DFT results

reaction IrCp(CO)2* + O* → IrCp(CO)* + CO2* on Ir(111) precovered with 5.0 O per nm², periodic surface cell of 1.61 square nanometres; rev-vdW-DF2 (remark: this method missed its lab check on clean surfaces' barriers; an adsorbate's ring lies on the surface, and has nearly left its metal); E_a relative to separately adsorbed reactants 1.65 eV